Simulation summary

Q: What does RPBE//r2SCAN+rVV10 give for the reaction MoO2(acac)2 → C10H13MoO6* + H* (by C-H scission, on the surface's metal atoms; MoO2(acac)2 = bis(acetylacetonato)dioxomolybdenum) on clean (100)-oriented TiN surface (surface cell area 1.78 nm²) (remark: not checked against measurements)?
A: The ΔE_rxn (separated reactants → adsorbed products) is -1.04 eV.

Q: What does r2SCAN+rVV10 give for the reaction BuSH → SH* + C4H9* (BuSH = butanethiol) on clean c-TaN(100), distorted (surface cell area 1.54 nm²) (remark: its electronic state is in doubt; the ideal slab's distortion is peculiar to this cell)?
A: The d_TS(C–S) of the bond cleaved in the reaction is 2.39 Å and the lower limit of the transition-state imaginary frequency is 370 cm-1.

Task: estimate the optB88-vdW//r2SCAN+rVV10 result for the reaction O-H* + Hf(NMe2)4 → O-Hf(NMe2)3* + HNMe2 (Hf(NMe2)4 = tetrakis(dimethylamido)hafnium) at a full inhibitor layer of pyridine (bound by pyridine → C5H4N* + H*; 2.0 per nm²), less one molecule per cell, on native oxide of molybdenum, modeled as amorphous MoO3 with 4.1 OH per nm² (surface cell area 1.46 nm²) (remark: not checked against measurements; a structure isn't fully relaxed; its electronic state is in doubt; one patch of a glass that a learned potential made).
Answer: overall reaction energy, separated reactants to separated products -1.76 eV

Task: estimate the r2SCAN+rVV10 result for the reaction TaCl5 → TaCl4* + Cl* at a full inhibitor layer of (dimethylamino)trimethylsilane (bound by SiMe3(NMe2) → SiC5H14N* + ½ H2; 1.9 per nm²), less one molecule per cell, on clean ruthenium (0001) surface (surface cell area 1.57 nm²) (remark: not checked against measurements; an unconfirmed saddle).
Answer: apparent barrier (transition state vs. separated reactants) -4.07 eV, activation energy from the adsorbed state 0.24 eV and E_TS(inhibited) − E_TS(uninhibited), each at its best site -0.12 eV